tetragonal LaCoBN (#129), (100) surface plane, 12.9 Å film
functional: LDA
DOS within ~0.2 eV of E_F: 0.306 states/eV per atom

Rh4Ni5, (100) film, about 8 Å thick ({110} on the underlying cubic axes), with Co for the outermost Ni
functional: HSE06
DOS within ~0.2 eV of E_F: 0.314 states/eV per atom
spin polarization near the Fermi level: -23.35 %
max. atomic spin moment m_s: 2.326 μ_B